DFT results

crystal  system  functional  remark  result
a-InGaZnO$_4$ cooled at a rate of 270 × 10¹² K/s  In atom (bonded to 6 O at 2.07 to 2.42 Å), quenched structure 7, no defects  HSE06 on r2SCAN geometries  such values missed their lab check, which had only other elements; a learned potential made the glass  C_Q (e²qQ/h) of ¹¹⁵In -274 MHz
amorphous In-Ga-Zn oxide (In:Ga:Zn = 2:2:1)  In atom (bonded to 6 O; 2.93 Å from the defect) at interstitial H (charge -1; as a hydroxyl; nearest metals In at 2.6 Å, In at 2.8 Å, In at 2.9 Å, Ga at 3.0 Å and In at 3.1 Å)  r2SCAN  such values missed their lab check, which had only other elements; a learned potential made the glass; the structure isn't a minimum in HSE06; metals trap two of the electrons, and in HSE06 such forms are almost never as stable as charge +1; includes a lasting rearrangement of the glass  C_Q (e²qQ/h) of ¹¹⁵In -277 MHz; η (EFG) 0.77
amorphous In-Ga-Zn oxide (In:Ga:Zn = 2:1:1)  In atom (bonded to 6 O at 2.09 to 2.45 Å), defect-free, quenched sample 5  HSE06 on r2SCAN geometries  such values missed their lab check, which had only other elements; a learned potential made the glass  C_Q (e²qQ/h) of ¹¹⁵In -196 MHz
amorphous InGaO_x (In/Ga = 3/1)  In atom (bonded to 6 O at 2.09 to 2.40 Å), quenched structure 1, no defects  HSE06 on r2SCAN geometries  such values missed their lab check, which had only other elements; a learned potential made the glass  C_Q (e²qQ/h) of ¹¹⁵In 161 MHz
amorphous In2O3  In atom (bonded to 5 O; 3.07 Å from the defect) at interstitial H (charge -1; as H on metal; nearest metals In at 1.7 Å, In at 2.0 Å, In at 3.0 Å, In at 3.1 Å and In at 3.1 Å)  HSE06 on r2SCAN geometries  such values missed their lab check, which had only other elements; a learned potential made the glass; usually not the lowest form at this charge; includes a lasting rearrangement of the glass; the sign means little, as η is near 1  C_Q (e²qQ/h) of ¹¹⁵In -236 MHz
amorphous indium gallium zinc oxide with an atomic ratio of In:Ga:Zn = 4:1:1  In atom (bonded to 6 O; to 5 O without the defect; 3.96 Å from the defect) at an O vacancy holding one H (charge -1; as H on metal; the missing O was bonded to 4 In; nearest metals In at 1.8 Å, In at 2.0 Å, In at 2.6 Å, In at 2.8 Å and In at 3.4 Å)  HSE06 on r2SCAN geometries  such values missed their lab check, which had only other elements; a learned potential made the glass; it may ionize in a larger cell; metals trap two of the electrons, and in HSE06 such forms are almost never as stable as charge +1  C_Q (e²qQ/h) of ¹¹⁵In -256 MHz